Simulation summary

- gas-phase reaction BMe2(SiH3) → BMe(SiH3) + Me: a collision-limit estimate on PBE0-D3(BJ) (remark: not checked against measurements) log₁₀ of the upper-bound high-pressure-limit rate coefficient in s⁻¹ at 200 °C -27.0, log₁₀ of the upper-bound high-pressure-limit rate coefficient in s⁻¹ at 300 °C -19.1, log₁₀ of the upper-bound high-pressure-limit rate coefficient in s⁻¹ at 400 °C -13.6
- gaseous SbCl2(NHMe), name: dichloro(methylamido)antimony: binary-encounter-Bethe (BEB) theory on Hartree-Fock orbitals with an ωB97M-V threshold (remark: not checked against measurements) maximum of the total ionization cross section σ_ion(E) for electron collisions 15.3 Å², electron energy at the peak of the ionisation cross section 70 eV
- Ir(111) clean surface, reaction MoO2Cl2 → MoOCl2* + O* (dissociative adsorption), 1.02 nm² cell: rev-vdW-DF2//r²SCAN+rVV10 (remark: r2SCAN+rVV10 missed its lab check on barriers; a lower path may exist) forward reaction barrier from the adsorbed state 0.19 eV, ETS − E(separated reactants) -0.82 eV, reverse activation energy 0.21 eV, overall activation energy, largest rise from any state to a later one 0.19 eV
- amorphous SiO2 surface with 1.4 free OH/nm², etch step (*O)2SiF2 + HF(g) → (*O)SiF3 + *OH (HF breaking the Si-O back bond; once the site has reacted with 1 HF), at the Si that starts bonded to F at 1.58, F at 1.58, O at 1.59 and O at 1.60 Å, whose 1.60 Å bond breaks, 1.45 nm² cell: r²SCAN+rVV10 (remark: one patch of a glass that a learned potential made; one site of one small amorphous model; the surface is metastable, as it has a lower form) ZPE correction to the activation energy from the adsorbed state -0.07 eV, zero-point energy correction to the TS energy with respect to the isolated reactants 0.00 eV, zero-point vibrational energy (ZPVE) correction to the pre-reaction adsorption energy 0.08 eV, ZPE correction to ΔE_rxn (product relative to separated reactants) 0.08 eV